Calculated properties

formula	space group	system	method	remark	result
gaseous Al(C2H5)2Cl	-	10 Pa in 100 Pa N2	unimolecular rate theory on CCSD(T)//PBE0-D3(BJ)	the same calculation in ωB97M-V missed its lab check on main-group rates	log10(k_tot/s⁻¹) for one-step unimolecular decomposition at 100 °C -7.6; log10(k_tot/s⁻¹) for one-step unimolecular decomposition at 200 °C -3.2; log10(k_tot/s⁻¹) for one-step unimolecular decomposition at 300 °C -0.4; log10(k_tot/s⁻¹) for one-step unimolecular decomposition at 400 °C 1.7; temperature for a total one-step unimolecular decomposition rate of 0.01 s⁻¹ 240 °C
amorphous In-Ga mixed oxide with a molar In-to-Ga ratio of 1:1	-	Ga atom (bonded to 4 O at 1.81 to 1.90 Å), quenched sample no. 2, free of defects	r2SCAN	such values missed their lab check; a learned potential made the glass; the sign means little, as η is near 1	⁷¹Ga quadrupolar coupling constant C_Q 26.9 MHz; asymmetry parameter of the nuclear quadrupole interaction 0.96
gas-phase dissociation Mo(NtBu)2Cl2⁻ → Mo(NtBu)Cl2 + NtBu⁻	-	-	ωB97M-V//ωB97X-D3(BJ)	not checked against measurements; the double hybrid and the other functionals disagree	D(0 K) 5.71 eV
amorphous Al2O3 with 7.2 OH per nm²	-	reaction O-H* + Ru(EtCp)(NC4H4) → O-Ru(EtCp)* + pyrrole (Ru(EtCp)(NC4H4) = (ethylcyclopentadienyl)(pyrrolyl)ruthenium), 1.11 nm² cell	rev-vdW-DF2//r2SCAN+rVV10	not checked against measurements; one patch of a glass that a learned potential made; the slab has a lower form	E(adsorbed products) − E(separated reactants) -0.20 eV; overall energy change of reaction from isolated reactants to isolated products -0.21 eV; E_des of the gaseous product -0.01 eV
MoP (molybdenum phosphide)	P-6m2, hexagonal	isolated 0.8 nm thick (0001) slab, 5 atomic layers, Mo-terminated on both sides, ordered Cl adlayer of 5.5 atoms/nm² on the top surface	PBEsol on rescaled r2SCAN geometries	this method missed its lab check on elements' work functions	mean work function φ (upper and lower surfaces) 4.27 eV
gaseous styrene⁺	-	doublet, cation of: styrene	ωB97X-D3(BJ)	-	net Hirshfeld charge on the CH2 fragment 0.26 e; lowest net Hirshfeld charge on any CH fragment 0.09 e; most positive Hirshfeld charge on a single CH group 0.17 e; Hirshfeld charge on the C atom not bonded to H 0.06 e; spin population (Hirshfeld) of the CH2 moiety 0.41; lowest integrated Hirshfeld spin density on a single CH group -0.01
CCN* → C2* + N* on Ru(0001)	-	-	harmonic transition-state theory on optB88-vdW//rev-vdW-DF2	the same calculation in rev-vdW-DF2 missed its lab check on barriers	200 °C forward rate constant, log10(k/s⁻¹) -1.0; 300 °C forward rate constant, log10(k/s⁻¹) 1.2; 400 °C forward rate constant, log10(k/s⁻¹) 2.8; log10 k_b (s⁻¹ per site, unit coverages) at 300 °C -4.3
amorphous SiO2 film surface with an areal OH density of 4.1/nm²	-	(1-ethyl-1,4-cyclohexadiene)(ethylbenzene)ruthenium adsorbed on a full inhibitor layer of acetic acid (bound by AcOH + OH* → C2H3O2* + H2O; 3.4 per nm²), simulation cell cross-section 1.45 nm²	transition-state theory on HSE06-D3(BJ)//r2SCAN+rVV10	not checked against measurements; one patch of a glass that a learned potential made; the slab has a lower form; with estimated vibrations	Arrhenius activation energy of molecular desorption at 250 °C 0.74 eV; decadic logarithm of the molecular desorption rate constant in s⁻¹ at 150 °C 10.3; decadic logarithm of the molecular desorption rate constant in s⁻¹ at 250 °C 12.0; decadic logarithm of the molecular desorption rate constant in s⁻¹ at 350 °C 13.1
monoclinic (P21/c) HfO2 with Si on 12.5% of the cation sites, with the dopants filling adjacent cation planes in turn, normal to the polar phase's b axis	-	stress-free, Hf28Si4O64 cell	LDA	not checked against measurements; the monoclinic phase is strongly distorted	computed electronic band gap (counting any defect levels) 3.95 eV
CuAl2-type dimolybdenum boride	-	-	RPBE//rev-vdW-DF2	not checked against measurements	Gibbs energy of formation, harmonic approximation, 200 °C -0.341 eV atom⁻¹; Gibbs energy of formation, harmonic approximation, 300 °C -0.343 eV atom⁻¹; Gibbs energy of formation, harmonic approximation, 400 °C -0.346 eV atom⁻¹
interstitial molecular O2 in amorphous In-Ga-Zn-O with In:Ga:Zn of 1:4:1	-	site bordering a void, molecular O2 with S = 1 for q = 0, O–Zn bond length 2.44 Å, other O without metal bonds	HSE06	a learned potential made the glass; not checked against measurements, and a related check on crystals missed; one site in one model	effective correlation energy U_eff -0.59 eV
bare Al(111) following chlorine adsorption, 3.6 × 10¹⁴ cm⁻² Cl added	-	reaction 1/2 Cl2(g) → Cl(surface), 0.83 nm^2 surface supercell	RPBE//r2SCAN+rVV10	r2SCAN+rVV10 missed its lab check; a rebuilt layer, which a real surface needn't reach	average reaction energy from zero to this coverage -1.79 eV; average ΔE of reaction over the coverage range from 1.2 per nm² to the present coverage -1.75 eV
CH2C(C)CH2* dissociation into CH2CC* and CH2* on the Al-terminated θ-CuAl2(001) surface	-	-	rev-vdW-DF2	this method missed its lab check; the surface itself rearranges	activation barrier relative to the adsorbed reactant 1.64 eV
GaN(10-10), with one OH on each top Ga and one H on each top N	-	band of the N-H stretch of weakly hydrogen-bonded NH bonded to three Ga (6 modes per cell), 1.0 nm² cell	r2SCAN+rVV10	-	min. harmonic freq. in the band 3343 cm^-1; harmonic frequency ω of the band's highest-frequency mode 3347 cm^-1
antipolar o-HfO2 (Pbca) with Si substituted at 6.25% of the cation sites	-	in-plane lattice fixed to the polar phase's (111) plane at -1% biaxial strain, most stable orientation of this phase, one Hf30Si2O64 special quasirandom structure	r2SCAN+rVV10	-	average volume per cation 32.27 Å3; average in-plane normal stress, (σ_1 + σ_2)/2, tension positive -2.2 GPa
Ca-doped polar orthorhombic ZrO2 (Pca2₁) with Ca on 3.12% of cation sites and charge-compensating vacancies on 1.56% of O sites	-	(001) epitaxial film, +1% biaxial strain, alloy modeled by one Zr31CaO63 SQS	r2SCAN+rVV10	-	mean net Bader charge of Ca 1.58 e; mean net Bader charge of Zr 2.69 e; mean net Bader charge of O -1.35 e
amorphous oxide with a metal composition of In:Ga:Zn = 2:3:1	-	O atom (bonded to 1 In and 2 Ga at 1.84 to 2.27 Å), quenched sample no. 1, free of defects	HSE06 on r2SCAN geometries	such values missed their lab check; a learned potential made the glass	¹⁷O quadrupolar coupling constant C_Q 4.51 MHz
reaction Co(CH3NC(CH3)NCH2)(Me-amd)* → Co(Me-amd)* + CH3NC(CH3)NCH2* on Al/Co-terminated CoAl(110)	-	Me-amd: N,N'-dimethylacetamidinate	harmonic transition-state theory on r2SCAN+rVV10//rev-vdW-DF2	the same calculation in rev-vdW-DF2 missed its lab check on barriers; the energy of spin polarization is rev-vdW-DF2's; may be too high, as its change with spin is borrowed; only an estimate, as no saddle converged; the slab's lower magnetic state isn't used	200 °C forward rate constant, log10(k/s⁻¹) 4.7; 300 °C forward rate constant, log10(k/s⁻¹) 5.9; 400 °C forward rate constant, log10(k/s⁻¹) 6.7; log10 k_b (s⁻¹ per site, unit coverages) at 300 °C 5.6
layered hexagonal AlN doped with 50 cat% Ga, held flat	-	zero external stress, random alloy modelled by one Al24Ga24N48 SQS	r2SCAN	not checked against measurements	energy relative to the wurtzite-type (B4) structure 403.4 meV per formula unit
Σ13 (111) twist grain boundary in fcc Rh	-	-	r2SCAN	this method missed its lab check	grain boundary energy 0.673 J/m²; excess volume per unit area 0.11 Å
m-hafnia	-	Cu_{Hf}, q = -3	r2SCAN	-	average Bader charge of 3 O atoms 3.1 Å from the defect center -1.31 e; Bader partial charge q on one hafnium atom lying 3.3 Å from the defect center 2.64 e; Bader partial charge q on one hafnium atom lying 3.4 Å from the defect center 2.63 e; average Bader charge of 3 Hf atoms 3.5 Å from the defect center 2.64 e; Bader partial charge q on one hafnium atom lying 4.0 Å from the defect center 2.62 e
AlH3 on the (0001) surface of cobalt	-	-	rev-vdW-DF2	some starts fell apart, so it may be short-lived	minimum bond length from adsorbed-species aluminum to surface cobalt 2.33 Å; minimum bond length from adsorbed-species hydrogen to surface cobalt 1.64 Å; intramolecular Al–H bond length of the adsorbed species 1.77 Å
Ti2Ni2In	P4_2/mnm, tetragonal	r2SCAN-optimized geometry	LAK + Boltzmann transport with a constant mean free path	the same calculation in r2SCAN missed its lab check; so anisotropic that a polycrystal's value can lie far from the mean	low-field ordinary Hall constant at 295 K for a field applied along the a direction (positive if hole-like) 4.37 ×10⁻¹⁰ m³/C; ordinary Hall resistivity per unit field ρ_H/B at 295 K for weak B along c (negative for electron-like conduction) 5.34 ×10⁻¹⁰ m³/C; ordinary Hall coefficient R_0 in the weak-field limit at 295 K, averaged over directions (negative for electron-like carriers) 4.69 ×10⁻¹⁰ m³/C
nitrogen substituting for oxygen in amorphous indium gallium zinc oxide (In:Ga:Zn = 2:1:2)	-	-	r2SCAN	a learned potential made the glass; not checked against measurements, and a related check on crystals missed; a single hole may be bound too weakly	standard deviation over sites of the effective correlation energy U 0.42 eV